Computed values

Ce2U2B3C5 [Pmm2] by MS-B86bl (remark: doubtful: it includes the strain energy of another functional's geometry) → ΔHf -0.31 eV/atom
rhombohedral indium gallium aluminum oxide InGaAl2O6 [#148], neutral In vacancy, simulation box of 40 atoms by AM05 → total spin magnetic moment of the cell 3 Bohr magnetons, max. atomic spin moment ms 0.299 Bohr magnetons
PtPd4InGe [P4/mmm] by r²SCAN → electronic DOS in a window of about ±0.4 eV centered on the Fermi energy 0.428 states/eV per atom
trigonal ZrHf2Se2Te4 [#156], neutral Se antisite on the Zr site, 36-atom supercell, referenced to the pure elements by r²SCAN+D3(BJ) → formation energy 4.46 eV
In5Al2As7 [P1], Cd substituting for Al (site 2 of 2), 1 in 4 by HSE → calculated largest gap near EF 0.769 eV, calculated ε(lowest unoccupied) − ε(highest occupied) 0.000 eV
monoclinic pentatungsten trisilicide [#15], Re substitutional on W (6-fold site), 1/20 substitution by mBEEF (remark: doubtful: it includes the strain energy of another functional's geometry) → substitution energy 0.11 eV
monoclinic Al2S2Se [#12], two-dimensional structure, 2 ML by HSE06+D3 → cleavage energy Ecl 0.21 J/m2
tetragonal RhPt intermetallic [#141], (110) slab, thickness t = 6.8 Å by r²SCAN → mean nearest-neighbour distance 2.609 Å, slab thickness d between the centres of the outermost atoms 5.220 Å, shortest nearest-neighbor distance 2.575 Å
Ti6CoNi2Pd3 [Cmmm] by optB86b-vdW (remark: doubtful: it includes the strain energy of another functional's geometry) → alloy formation enthalpy from the P4/mmm parent compounds Ti2CoPd and Ti2NiPd 2.426 meV per atom
orthorhombic titanium tungsten cobalt germanide Ti2WCo3Ge3 [#38] by HSE → calculated electronic band gap 0.00 eV
cubic potassium sodium phosphide KNa2P [#225], (110) slab, thickness t = 7.6 Å by HSE12s → calculated minimum direct band gap 0.568 eV
orthorhombic InTa2Se2S2 [#44], (100) slab, thickness t = 8.5 Å by TM (remark: doubtful: it includes the strain energy of another functional's geometry) → surface energy γ 1.11 J/m2